Simulation summary

Formula & Space group & System & Functional & Remark & top zone-centre optical mode [cm^-1] \\
\hline
Hg3SSe2 & I-4m2 & on the lattice of Cd3SSe2 & r²SCAN & without LO-TO splitting & 236 \\
CaLuNO & Pmma, No. 51 & - & r²SCAN & without LO-TO splitting & 557 \\